DFT results

| compound | space group | case | method | remark | result |
|---|---|---|---|---|---|
| Ni3GeSe4 | I-42m | - | vdW-DF-cx | - | density of states within about 0.2 eV of the Fermi energy 0.759 states/eV per atom |
| Mn₃Ga₄ | R3̄m, no. 166 | (101̄1) face, 3.5 Å film | HSE06 | doubtful | density of states within about 0.2 eV of the Fermi energy 0.327 states/eV per atom; spin polarization P close to the Fermi level 19.89 % |
| Y₃RhPd₂InSn₂ | Amm2, no. 38 | (010) face, 19.9 Å film | SOGGA | doubtful | density of states within about 0.2 eV of the Fermi energy 0.504 states/eV per atom |
| Ta₄W₅ | P3̄m1, no. 164 | (101̄0) face, 7.8 Å film | r2SCAN | - | density of states within about 0.2 eV of the Fermi energy 0.921 states/eV per atom |
| IrPdGe | P4/nmm, no. 129 | (100) face, 7.7 Å film | WC | - | density of states within about 0.2 eV of the Fermi energy 0.645 states/eV per atom |
| Sc₄RhGa₃ | - | thin (110)-oriented layer, about 9 Å thick, with Sn for the outermost Ga | N12 | - | density of states within about 0.2 eV of the Fermi energy 0.870 states/eV per atom |
| PdIn₂ | Fddd, no. 70 | (010) face, 4.9 Å film | HSE06 | - | density of states within about 0.2 eV of the Fermi energy 0.467 states/eV per atom |
| MgSc2O | R3m | (11-20) surface, 4.8 Å film | LDA | - | density of states within about 0.2 eV of the Fermi energy 1.209 states/eV per atom |
| YNi₂Zn₄ | - | thin (100)-oriented layer, about 10 Å thick (on the ordered crystal's own axes), with Mg for the outermost Zn | HISS | - | density of states within about 0.2 eV of the Fermi energy 0.469 states/eV per atom |
| Ta₂WSi₂ | P4/mbm, no. 127 | (101) face, 12.4 Å film | optB88-vdW | - | density of states within about 0.2 eV of the Fermi energy 0.578 states/eV per atom |
| La₃Pt₂NiSn₃ | - | thin (101̄0)-oriented layer, about 13 Å thick (on the ordered crystal's own axes) | HSE06 | - | density of states within about 0.2 eV of the Fermi energy 0.392 states/eV per atom |
| Sc₂BiS | R3̄m, no. 166 | - | r2SCAN | - | density of states within about 0.2 eV of the Fermi energy 0.500 states/eV per atom; mean magnitude of the group velocity on the Fermi surface 4.475 10⁵ m/s |
| FePt₄Pd | - | thin (101)-oriented layer, about 11 Å thick, with Ni for the outermost Pt | PBEsol | - | density of states within about 0.2 eV of the Fermi energy 1.366 states/eV per atom; spin polarization P close to the Fermi level -16.86 %; max. atomic spin moment ms 3.048 μ_B |
| CaNiAl | Pbcm, no. 57 | (010) face, 7.5 Å film | PBEsol | - | density of states within about 0.2 eV of the Fermi energy 0.451 states/eV per atom |
| Mg₄CuZn | I422, no. 97 | (100) face, 9.8 Å film | r2SCAN | doubtful | density of states within about 0.2 eV of the Fermi energy 0.474 states/eV per atom |
| MgCu₃Zn₂ | P6₃/mmc, no. 194 | (101̄0) face, 3.6 Å film | HSE03 | doubtful | density of states within about 0.2 eV of the Fermi energy 0.283 states/eV per atom |
| PtNiCu₂Al₆ | Cm, no. 8 | (010) face, 4.1 Å film | HSE06 | - | density of states within about 0.2 eV of the Fermi energy 0.349 states/eV per atom |
| LaYInGa | F-43m | - | PBEsol | - | density of states within about 0.2 eV of the Fermi energy 0.528 states/eV per atom; mean magnitude of the group velocity on the Fermi surface 4.201 10⁵ m/s; polycrystalline shear modulus in the Voigt-Reuss-Hill approximation 29.79 GPa; isotropic Young's modulus in the Voigt–Reuss–Hill (VRH) scheme 76.97 GPa; elastic stiffness constant C11 80.40 GPa; elastic stiffness constant C12 52.17 GPa |
| Sc2ZrGa2 | - | (101) film, about 12 Å thick (on the ordered crystal's own axes), with Sn for the outermost Ga | PBEsol | - | density of states within about 0.2 eV of the Fermi energy 1.091 states/eV per atom |
| ZrPd₅Zn₄ | P4/mmm, no. 123 | - | BEEF-vdW | - | density of states within about 0.2 eV of the Fermi energy 0.463 states/eV per atom |
| MgVN2 | R-3m | (11-20) surface, 8.7 Å film | SCAN+rVV10 | - | density of states within about 0.2 eV of the Fermi energy 0.231 states/eV per atom; spin polarization P close to the Fermi level 84.94 %; max. atomic spin moment ms 1.107 μ_B |
| SrAu2AgAl2 | - | (11-20) film, about 9 Å thick | mBEEF | - | density of states within about 0.2 eV of the Fermi energy 0.474 states/eV per atom |
| SrIn5 | P6/mmm | (10-10) surface, 17.9 Å film | LDA | - | density of states within about 0.2 eV of the Fermi energy 0.615 states/eV per atom |
| Sc₃RuAl₃Sn₂ | P6̄2m, no. 189 | (101̄0) face, 6.0 Å film | HISS | - | density of states within about 0.2 eV of the Fermi energy 0.407 states/eV per atom |